[hybrid DFT (HSE06)] Sr-doped, O-deficient tetragonal ZrO₂ (P42/nmc) with Sr on 6.25% of cation sites and compensating vacancies on 3.12% of O sites, unstressed, disorder represented by a single Zr₃₀Sr₂O₆₂ quasirandom cell (remark: not checked against measurements): average high-frequency dielectric constant ε_∞ = 4.62
[rev-vdW-DF2] Si(110) covered with hydrogen except at the reacting site, band of the Si-H stretch of SiH bonded to Si (one mode per cell) at the reacting site after the step SiH3* → SiH* + H2(g) (at two bonded surface atoms (Si-SiH3 and Si-H)), A_cell = 1.3 nm² (remark: the product may have lower forms): mean bond distance of the stretching bonds = 1.539 Å
[CCSD(T)//ωB97X-D3(BJ)] gas-phase dissociative ionization e⁻ + Si(OH)(OEt) → Si(OEt)⁺ + OH + 2 e⁻ (remark: not checked against measurements): thermochemical threshold E_th(0 K) = 11.42 eV
[r²SCAN+rVV10] F-adsorbed NiSi(010) (14.2 atoms/nm² on the bare surface, Pnma setting with b shortest), A = 1.13 nm² per surface cell (remark: a rebuilt layer, which a real surface needn't reach; the starting surface has a lower form): initial mean Bader charge on lifted surface Si with 3 bonds to added F = 0.30 e, average Bader charge after modification on lifted surface Si bonded to 3 added F = 2.65 e, ⟨d(Si–Ni)⟩ before modification (unbroken back bonds, lifted surface Si bound to 3 added F) = 2.616 Å, d_avg of uncleaved silicon–nickel back bonds once the surface is modified (lifted surface Si carrying 3 added F) = 2.218 Å
[RPBE//rev-vdW-DF2] reaction 2 Ni(acac)2(g) + 1/2 Si2Cl6(g) + 7/2 H2(g) → Ni2Si(s) + 4 CH3C(O)CHCCH2(g) + 3 HCl(g) + 4 H2O(g), acac: acetylacetonate (remark: this method missed its lab check, putting depositions too far uphill): ΔE_rxn (electronic) = 5.78 eV, Δ_rG at 200 °C, p_i = 1 bar for every gas = 0.86 eV, Δ_rG at 300 °C, p_i = 1 bar for every gas = -0.13 eV, Δ_rG at 400 °C, p_i = 1 bar for every gas = -1.11 eV
[DFT (PBEsol)] polar orthorhombic (Pca21) HfO2 with La on 12.5% of the cation sites and compensating vacancies on 3.12% of the O sites, (001) film at -2% biaxial strain, one quasi-random Hf28La4O62 cell (remark: not checked against measurements; the polar phase is strongly distorted): ε_r^S (static, mean) = 26.1, ε_zz^S (static, z along the film normal) = 28.7, average high-frequency dielectric constant ε_∞ = 5.10, κ along the long axis a (static, fixed strain) = 22.6, static relative permittivity ε_r along the b axis at constant strain = 27.0, static relative permittivity ε_r along the polar c-axis at constant strain = 28.7
[HSE06-D3(BJ)//r²SCAN+rVV10] amorphous Al2O3 with 7.2 OH per nm², reaction BuNH2* → BuNH2 at a full inhibitor layer of butylamine (bound by BuNH2 + OH* → C4H10N* + H2O; 3.6 per nm²), 1.11 nm² cell (remark: r2SCAN+rVV10 missed its lab check on layers' densities and losses; one patch of a glass that a learned potential made; other bonds change too; the slab has a lower form): E_rxn, separated final state = 1.10 eV
[r²SCAN+rVV10] antiparallel PtS₂/HfS₂ heterobilayer with AbC BaC stacking (PtS₂ on top), stacking listed bottom to top, anions in uppercase, layers strained to a common in-plane lattice constant (remark: not checked against measurements): valence band maximum with respect to the top-side vacuum level, at 0.25 of the Γ→K distance = -6.544 eV, projected weight of the highest-energy valence band state on layer 1 from the bottom = 17 %, projected weight of the highest-energy valence band state on layer 2 from the bottom = 83 %, CB edge position (M point) vs. top vacuum level = -5.356 eV, fraction of the CBM state localized on layer 1 from the bottom = 99 %, fraction of the CBM state localized on layer 2 from the bottom = 1 %
[HSE06 on r²SCAN geometries] a-Ga-Zn-O (cation ratio Ga:Zn = 1:1), Zn atom (bonded to 4 O at 1.95 to 2.08 Å) (the lower in coupling of 2 such), pristine structure from quench run 2 (remark: such values missed their lab check; a learned potential made the glass; the sign means little, as η is near 1): QCC C_Q for Zn-67 = -22.7 MHz
[transition-state theory on rev-vdW-DF2//r²SCAN+rVV10] amorphous HfO2 with 6.7 OH per nm², reaction O-H* + Ru(tmm)(CO)3 → O-Ru(CO)3(tmm·H)* (Ru(tmm)(CO)3 = tricarbonyl(trimethylenemethane)ruthenium) at a full inhibitor layer of trimethoxy(propyl)silane (bound by Si(nPr)(OMe)3 + H* → SiC5H13O2* + CH4O; 2.5 per nm²), less one molecule per cell,, 1.19 nm² cell, gas at 10 Pa (remark: not checked against measurements; one patch of a glass that a learned potential made; other bonds change too; with estimated vibrations): log10 of the net rate per site in s⁻¹ at 150 °C, ignoring competing reactions = -12.4, log10 of the net rate per site in s⁻¹ at 250 °C, ignoring competing reactions = -10.3, log10 of the net rate per site in s⁻¹ at 350 °C, ignoring competing reactions = -9.8
[ωB97M-V//ωB97X-D3(BJ)] gas-phase dissociative ionization e⁻ + ZnMe(GeH3) → ZnMe⁺ + GeH3 + 2 e⁻ (remark: not checked against measurements): thermochemical threshold E_th(0 K) = 10.15 eV
[ωB97M-V/SMD//B3LYP-D4 with no outer waters] the aqueous conversion of [NbO(O2)(OH)2(H2O)2]⁻ (distorted pentagonal bipyramidal, singlet, ligand bound by 2 O) to [NbO(O2)(OH)2(H2O)]⁻ (octahedral, singlet, ligand bound by 2 O), balanced by liquid water; ligand, in any protonation state: peroxide (remark: not checked against measurements): standard ΔG at 25 °C = -6.6 kJ mol⁻¹
[transition-state theory on RPBE//r²SCAN+rVV10] monolayer MoS2, with one top S in 16 missing, etch step CCl4(g) → CCl3 (near the surface, with no covalent bond to it) + Cl (on 3 Mo) (CCl4 breaking its C-Cl bond), A = 1.40 nm² per surface cell (remark: not checked against measurements; the path was followed in a higher electronic state): log10 of the rate per vacant site in s⁻¹ for barrier crossing from the gas phase, 1 Torr and 25 °C = -15.8, log10 of the rate per vacant site in s⁻¹ for barrier crossing from the gas phase, 1 Torr and 250 °C = -8.2, log10 of the rate per vacant site in s⁻¹ for barrier crossing from the gas phase, 1 Torr and 600 °C = -4.0
[LAK ΔSCF on r²SCAN geometries] amorphous multicomponent oxide with In, Ga and Zn cations in a mole ratio of 3:1:2, nearest metal to an H on metal at interstitial H (charge -1) (remark: not checked against measurements; a learned potential made the glass; without the cell's charged background, about 0.2 eV higher per unit of positive charge; some sites aren't minima in HSE06; some sites include a lasting rearrangement of the glass; most sites probably have a lower form): average Zn 2p BE shift for the 4 sites with 3 O and 1 H nearest neighbors (vs. the Zn mean in the defect-free film) = -0.07 eV, average Zn 2p BE shift for the 6 sites with 4 O and 1 H nearest neighbors (vs. the Zn mean in the defect-free film) = 0.09 eV
[rev-vdW-DF2] HF adsorbed on the Si-terminated TaSi₂(10-12) surface (remark: this method missed its lab check): E_ad (negative = bound) = -0.22 eV
[r²SCAN + Boltzmann transport] Ti-terminated L10 TiAl(110) with a flat, clean surface, p(1×1) cell (remark: this method missed its lab check on pure metals; a lower electronic state was found but not used): degree of diffuse electron scattering, 1 - p (0 when purely specular) = 0.080, one surface's contribution to (ρ − ρ_0)d in a thick film, averaged over all current directions = 1.32 μΩ cm nm, surface-scattering contribution to the resistivity–thickness product per surface, thick-film limit, current along [1-10] = 1.60 μΩ cm nm, surface-scattering contribution to the resistivity–thickness product per surface, thick-film limit, current along [001] = 1.04 μΩ cm nm, 1 - p, unrelaxed (0 for a specular surface) = 0.087, thickness-normalized surface resistivity contribution, Δρ·t per surface, thick film, hypothetical perfectly diffuse surface = 16.43 μΩ cm nm
[ωB97M-V with measured sublimation enthalpies] reaction of Mo(CH₂CHCHCH₂)₃ gas with 6 N₂H₄ gas to form solid molybdenum, 12 HCN(g) and 15 H₂(g) (remark: this method missed its lab check): ΔH_rxn(298 K) = 7.92 eV
[DFT (r2SCAN)] low-density a-InGaZnO₄ (ρ = 4.75 g/cm³), O atom (bonded to 1 In and 2 Ga; 2.98 Å from the defect) at an O vacancy holding one H (charge +1; as H on metal; the missing O was bonded to 1 Ga and 2 Zn; nearest metals Ga at 1.8 Å, Zn at 2.1 Å, Zn at 2.8 Å, In at 3.1 Å and Ga at 3.7 Å) (remark: such values missed their lab check; a learned potential made the glass): ¹⁷O QCC (C_Q) = 4.17 MHz, electric-field-gradient (EFG) asymmetry η = 0.60
[PBE0-D3(BJ) on r²SCAN+rVV10 geometries] hydrogenated amorphous silicon, with 10% H (modelled as H12Si108), reaction Si-Si + HF → Si-F + H-Si of one molecule with one Si-Si bond, at one 2.49 Å bond picked for a low transition state, with the attacked Si bonded to 4 Si, and the leaving Si to 4 Si at angles of 82°, 111° and 132° to the bond (remark: barely checked against measurements; a learned potential made the glass; other bonds change too; some cells of the glass have a lower form; probably about 0.2 eV too low, to judge by coupled cluster on molecules; the highest of 2 saddles): reaction barrier measured from the free molecule and the empty glass = 0.76 eV
[DD-PBE0 on HSE06 geometries] wurtzite GaN (space group P6₃mc), vacancy on the N sublattice complexed with an As dopant on a N site, charge 0, spin 1/2, about Cs symmetry, nucleus: Ga with 4 N at 1.94 to 1.95 Å, 3.2 Å from the atom with the most spin, mean of 2 alike (remark: the isotropic part lacks core polarization): ⁶⁹Ga isotropic hyperfine coupling = 44.8 MHz, ⁶⁹Ga anisotropic hyperfine parameter b (A∥ = a + 2b) = 2.23 MHz
[PBEsol on r²SCAN geometries] bismuth interstitial in hydrogenated SiCN glass, 39 at.% hydrogen, in charge state +1, E_F = (E_VBM + E_CBM)/2, averaged over the most favourable site per cell (remark: not checked against measurements; the glass is a bond-switching model; the glass settled further in some cells): solution energy with respect to elemental bulk Bi = 2.54 eV, dissolution energy with respect to a free Bi atom = -0.36 eV
[DD-PBE0] one H sitting in an O vacancy of amorphous In-Ga oxide having In:Ga = 2:1 (remark: a learned potential made the glass; not checked against measurements): std. dev. of ΔE_r per H over sites, vacancy filled from H₂ gas, charge 0 when empty and +1 when filled, Fermi level at the conduction band minimum = 0.22 eV, std. dev. of ΔE_r per H over sites, vacancy filled from H₂ gas, charge +2 when empty and +1 when filled, Fermi level at the conduction band minimum = 0.53 eV
[DFT (r2SCAN)] amorphous In-Ga-Zn oxide (In:Ga:Zn = 1:3:6), O atom (bonded to 1 Ga and 3 Zn; 2.46 Å from the defect) at an O vacancy holding one H (charge -1; as H on metal; the missing O was bonded to 2 Ga and 2 Zn; nearest metals Ga at 1.3 Å, Zn at 1.8 Å, Zn at 2.0 Å, Zn at 3.1 Å and Ga at 3.6 Å) (remark: not checked against measurements; a learned potential made the glass; metals trap two of the electrons, and in HSE06 such forms are almost never as stable as charge +1; includes a lasting rearrangement of the glass; without the cell's charged background, about 0.2 eV higher per unit of positive charge; with the core hole its sign may differ): initial-state O 1s core-level shift (CLS) from the mean O binding energy in the defect-free film = -0.20 eV, initial-state O 1s core-level shift (CLS) from the same atom's binding energy in the pristine structure = -0.37 eV
[r²SCAN+rVV10] NH₃ adsorbed on Ru(0001) precovered with 1 ML H in fcc hollows, molecularly adsorbed at 0.99 per nm² (remark: not checked against measurements): energy of adsorption, negative when adsorption is favorable = -0.40 eV
[CCSD(T)//PBE0-D3(BJ)] gas-phase reaction Ir(allyl)(C2H4)2 + NH3 → Ir(NH2)(C2H4)2 + propene (remark: not checked against measurements): ΔrH(298 K) = 110.1 kJ mol⁻¹
[DFT (r2SCAN)] wurtzite GaN with Nd on 8.33% of the cation sites, stress-free, one quasi-random Ga44Nd4N48 cell (remark: not checked against measurements): open-circuit longitudinal sound velocity along the c axis = 7.40 km s⁻¹
[PBE0-D3(BJ)//ωB97X-D3(BJ)] e + RuO₂I → O + RuOI+ + 2e (dissociative ionization, gas phase) (remark: not checked against measurements; a ground state's spin is unsure): thermochemical threshold E_th(0 K) = 13.72 eV
[RPBE ΔSCF on r²SCAN+rVV10 geometries] bare Rh(111), Cl atom (in Cl5W; bonded to W, and to Rh of the surface; one of 3 alike) of reacted WCl6 (split into Cl5W (on Rh) and Cl (on Rh)), coverage 1.01 per nm² (remark: its lab check passed, but had no case like this; other products may be lower): Fermi-referenced Cl 2p3/2 XPS binding energy calibrated to a single measured peak = 198.61 eV
[RPBE on PBEsol geometries] Cu (space group Fm-3m), substitutional Si (Cu site) at the 1/2⟨110⟩ dislocation of 60° character, dislocation with b = 1/2⟨110⟩ lying along ⟨110⟩ in the (111) slip plane, defect–image distance 7.6 Å along the line (remark: the same calculation in r2SCAN missed its lab check): segregation energy to the dislocation, sign chosen so that positive means attraction = 0.13 eV
[optB88-vdW//rev-vdW-DF2] Al3Sc (space group Pm-3m), (100) surface, outer planes as cut: Al2/AlSc/Al2/AlSc at depths of 0.0/2.0/4.1/6.1 Å (remark: not checked against measurements): WF = 4.47 eV
[r²SCAN on r²SCAN+rVV10 geometries] clean RuAl(110), surface Ru atom (bonded to 6 Al and 4 Ru, and to I of the adsorbate; 0.1 Å above the adsorbate-free surface's top heavy atom; one of 4 alike) beside intact adsorbed SiI4, coverage 1.00 × 10¹⁴ cm⁻² (remark: at best metastable, as a reacted form is lower): net Bader charge of the ruthenium atom in the ground state = -1.59 e, Q_Bader of Ru (final state, incl. core-hole charge) = -1.45 e
[LAK on r²SCAN geometries] amorphous multicomponent oxide with In, Ga and Zn cations in a mole ratio of 5:1:6, O atom (bonded to 2 In and 2 Zn; 3.08 Å from the defect) at interstitial H (charge +1; as a hydroxyl; nearest metals Zn at 2.4 Å, Zn at 2.6 Å, In at 2.7 Å, In at 2.9 Å and Zn at 3.0 Å) (remark: such values missed their lab check; a learned potential made the glass): ¹⁷O QCC (C_Q) = -0.22 MHz